Calculated properties

Calculations on Au2AsPO8 in C2 with WC (remark: doubtful: it relaxed to a cell whose proportions differ from the given one's by over 8%) yield a volume per atom of 15.4 A^3/atom. Calculations on Cd5MgS4Se2 in P-3m1 with DFT-PBEsol yield a Hill-averaged shear modulus GH of 36.55 GPa, a Young's modulus (Voigt–Reuss–Hill average) of 94.90 GPa, a stiffness matrix element C11 of 125.1 GPa, a stiffness matrix element C12 of 53.31 GPa, a stiffness matrix element C13 of 56.15 GPa and a stiffness matrix element C33 of 123.7 GPa. Calculations on BaS in P63/mmc with PET-OMAD-S (machine-learned potential) yield an incompressibility of 42 GPa. In the lab, BaS (6-coordinated) shows a bulk modulus of 55.1 GPa. Calculations on Sc6SnSiO2 in Fm-3m with DFT-r2SCAN yield a volume per atom of 16.7 A^3/atom. With DFT (LDA), we obtain for tetragonal Zr2VMoGa2 in P-4m2 a volume per atom of 16.6 A^3/atom. With HSE03, we obtain for Pt2PdAl in Fmmm an average DOS within approximately ±0.4 eV of the Fermi level of 0.433 states/eV per atom. Calculations on Au2ZnSiTe4 in I-42m with vdW-DF3-opt2 yield a volume per atom of 29.8 A^3/atom. Calculations on Zr4CO in P2/m with DFT-HSE06 yield an E_form of -1.29 eV/atom.